Calculated properties

Within HSE, the Ti3Ir2NiInAl2 (010) surface (#38) (6.2 Å film) is found to have a density of states within about 0.2 eV of the Fermi level of 0.746 states/eV per atom.